Computed values

## KNa2Au3SbP (R3m)
LDA results
lowest optical phonon at the zone centre (negative if imaginary): 42.19 cm⁻¹

## rocksalt tin(II) telluride, [110] axis strained uniaxially by +3%
PBEsol results
remark: doubtful: the k-mesh, or the interpolation on it, may be too coarse
lowest optical phonon at the zone centre (negative if imaginary): -27.01 cm⁻¹

## Au-Pd compound Au5Pd (P4/mmm)
MACE-MPA-0 (machine-learned potential) results
lowest optical phonon at the zone centre (negative if imaginary): 38.27 cm⁻¹

## cesium rubidium gold fluoride (CsRbAuF6) (Cm), ε_biax = +2% in the (010) plane
PBEsol results
lowest optical phonon at the zone centre (negative if imaginary): 49.16 cm⁻¹